Computed values

* Sr<sub>2</sub>YPdO<sub>6</sub> in P2<sub>1</sub>/c, monoclinic: r2SCAN theoretical band gap of the insulating spin channel 2.30 eV